Computed values

Crystal	System	Functional	Remark	Infrared intensity per cell for polarization perpendicular to the surface [km/mol]
dimerized Si(100)-(2×1) slab with one Si–NH2 and one Si–H bond per dimer (all Si–NH2 on the same side of the row)	band of the antisymmetric N-H stretch of NH2 bonded to Si (4 modes per cell) at the reacting site before the step N-H* + MoO2Cl2 → N-MoO2Cl* + HCl, 1.2 nm² supercell	DFT (PBEsol)	not checked against measurements	3.9
α-cristobalite SiO2(101) with a single-silanol density of 4.9 nm⁻²	band of the Si-O stretch of OH bonded to Si (mixed with the bend of OH bonded to Si; motion of the slab's own bonds; the lower in wavenumber of 2 such; one mode per cell) at the reacting site after the step Hf-O-H* + ZrCl4 → Hf-O-ZrCl3* + HCl (earlier: HfCl4 binds at O-H and loses Cl as HCl, then H2O replaces the grafted group's Cl with OH, releasing HCl (three times)), 1.6 nm² supercell	r²SCAN+rVV10	not checked against measurements; the product may have lower forms	4.9
β-Si3N4(0001) with 6.0 NH2 and 6.0 NH per nm²	band of the twist of NH2 bonded to two Si (mixed with the Mo-N stretch of N bonded to Mo and Si; the higher in wavenumber of 2 such; one mode per cell) at the reacting site after the step N-MoF5* + NH3 → N-MoF4(NH2)* + HF (earlier: MoF6 binds at N-H and loses F as HF; one surface proton had also moved), 1.5 nm² cell	r²SCAN+rVV10	not checked against measurements; the product may have lower forms	48